DFT results

With r2SCAN+rVV10, we obtain for Li<sub>2</sub>TlBiCl<sub>6</sub> (R-3) an electrons per atom (filled shells, Cl 3p) of 5.5 and a band centre from the valence band top (filled shells, Cl 3p) of -2.17 eV. With r2SCAN, we obtain for Mn<sub>3</sub>FePt<sub>12</sub> (P4/mmm) an electrons per atom (filled shells, Mn 3d) of 5.5, a band centre from the Fermi level (filled shells, Mn 3d) of -2.86 eV, an electrons per atom (filled shells, Fe 3d) of 6.4, a band centre from the Fermi level (filled shells, Fe 3d) of -4.17 eV, an electrons per atom (filled shells, Pt 5d) of 9.0 and a band centre from the Fermi level (filled shells, Pt 5d) of -3.51 eV.